Computed values

1. Al substituting for Zr paired with an O vacancy at the 180° domain wall on (100) in polar orthorhombic (Pca2₁) ZrO2, with the tetragonal pattern reversed and the polar layers in register, charge +1, defect at (0, 0, 0) and (0.25, -0.25, 0.25) of the non-polar parent's cell, 3-fold O site, one defect per 51 Å² of wall, wall moving with oxygen crossing the cation plane: r2SCAN+rVV10 (remark: not checked against measurements; the defect changes its form as the wall passes; a layer can be half reversed, so the wall's places are only nominal; uncorrected for its images' field, which can attract the wall) Ea for domain-wall motion past the defect (overall, easy direction) 1.063 eV, Ea for domain-wall motion past the defect (overall, hard direction) 1.330 eV